transition-state theory on r2SCAN+rVV10 (no better than guessing on published processes) run on bare Ru(0001) versus methylated amorphous SiO2 (a model of SiOCH), with 2.8 Si-CH3 and 1.4 OH per nm², initial uptake of bis(cyclopentadienyl)ruthenium after the inhibitor 3-hexyne (100 Pa; a full layer wherever it stays), precursor at 10 Pa (remark: this method missed its lab check on sticking probabilities; first steps on ideal surfaces, not a film's selectivity; one patch of a glass that a learned potential made; the slab may have a lower form; this approach missed its lab check on selectivity; uptake on Ru(0001) is rough; uptake on SiOCH may be too low) finished: log10 of the ratio of the uptake rate on Ru(0001) to that on SiOCH at 150 °C = -4.7, log10 of the ratio of the uptake rate on Ru(0001) to that on SiOCH at 250 °C = -4.7, log10 of the ratio of the uptake rate on Ru(0001) to that on SiOCH at 350 °C = -4.7